When BiAsTe3 (space group P21/m) is calculated with HSE06, the calculated minimum direct energy gap is 1.152 eV.
When Sr2RuGa (space group #160) is calculated with rev-vdW-DF2, the frequency of the lowest Γ-point optical mode (negative values denote imaginary frequencies) is 73.40 1/cm.
We ran HSE06 on BaCdO2 (space group #152) and found that its heat of formation is -1.8 eV atom⁻¹.
When Cu3Co4Ge2 (space group #164) is calculated with LDA, the magnetic moment per atom is 0.2 μ_B/atom.